Simulation summary

Crystal, Symmetry, Theory, Remark, Energy of mixing from LiH3O2 and LiH3S2 in the C2/m structure [meV/atom]
Li2H6SO3, Amm2, SG4, doubtful: it includes the strain energy of another functional's geometry, 7.359